[r²SCAN+rVV10] O vacancy at the 180° domain wall on (010) in polar orthorhombic (Pca2₁) HfO₂, with the tetragonal pattern kept and the polar layers in register, charge 0, defect at (0.25, 0.75, 0.25) of the non-polar parent's cell, 3-fold O site, one defect per 53 Å² of wall, wall moving with oxygen staying in its cation tetrahedron (remark: not checked against measurements): Eb (wall step through the defect, easier direction) = 0.116 eV, domain-wall step barrier through the defect, harder direction = 0.116 eV, ΔE_barrier for the DW to pass the defect, overall, easier direction = 0.334 eV, highest overall energy barrier for domain-wall motion past the defect in the harder direction = 0.334 eV, total barrier to moving the same area of domain wall with no defect present = 0.264 eV
[PBEsol on r²SCAN+rVV10 geometries] Gd in place of Hf at the 180° domain wall on (100) in polar orthorhombic (Pca21) HfO2, with the tetragonal pattern kept and the polar layers in register, charge -1, defect at (0.5, 0, 0.5) of the non-polar parent's cell, one defect per 51 Å² of wall, wall moving with oxygen staying in its cation tetrahedron (remark: not checked against measurements; the fixed cell favours places midway through a step; depends on the cell's width; uncorrected for its images' field, which can attract the wall): Eb (wall step through the defect, easier direction) = 0.193 eV, domain-wall step barrier through the defect, harder direction = 0.195 eV, ΔE_barrier for the DW to pass the defect, overall, easier direction = 0.371 eV, highest overall energy barrier for domain-wall motion past the defect in the harder direction = 0.374 eV
[r²SCAN+rVV10] Zr_Hf point defect in Pca21-HfO₂, located at the 90° domain wall (head-to-tail configuration, wall plane (011)), a twin that exchanges b and c, by the operation (a,c,b), charge 0, defect at (0.5, 0.5, 0) of the non-polar parent's cell, one defect per 74 Å² of wall, wall moving with oxygen staying in its cation tetrahedron (remark: not checked against measurements): Eb (wall step through the defect, easier direction) = 0.045 eV, domain-wall step barrier through the defect, harder direction = 0.097 eV, ΔE_barrier for the DW to pass the defect, overall, easier direction = 0.124 eV, highest overall energy barrier for domain-wall motion past the defect in the harder direction = 0.124 eV, total barrier to moving the same area of domain wall with no defect present = 0.069 eV
[r²SCAN+rVV10] N in place of O at the 180° domain wall on (010) in polar orthorhombic (Pca21) HfO2, with the tetragonal pattern kept and the polar layers in register, at -1% biaxial strain across the polar axis, charge -1, defect at (0.25, 0.25, 0.25) of the non-polar parent's cell, 4-fold O site, one defect per 53 Å² of wall, wall moving with oxygen staying in its cation tetrahedron (remark: not checked against measurements; uncorrected for its images' field, which can attract the wall): Eb (wall step through the defect, easier direction) = 0.217 eV, domain-wall step barrier through the defect, harder direction = 0.434 eV, ΔE_barrier for the DW to pass the defect, overall, easier direction = 0.439 eV, highest overall energy barrier for domain-wall motion past the defect in the harder direction = 0.445 eV
[r²SCAN on r²SCAN+rVV10 geometries] O vacancy at the 180° domain wall on (100) in polar orthorhombic (Pca2₁) Hf₀.₅Zr₀.₅O₂, with the tetragonal pattern kept and the polar layers in register, cations ordered in planes that alternate along c, charge 0, defect at (0.25, 0.25, 0.25) of the non-polar parent's cell, 4-fold O site, one defect per 51 Å² of wall, wall moving with oxygen staying in its cation tetrahedron (remark: not checked against measurements; the fixed cell favours places midway through a step; depends on the cell's width): Eb (wall step through the defect, easier direction) = 0.254 eV, domain-wall step barrier through the defect, harder direction = 0.286 eV, ΔE_barrier for the DW to pass the defect, overall, easier direction = 0.347 eV, highest overall energy barrier for domain-wall motion past the defect in the harder direction = 0.394 eV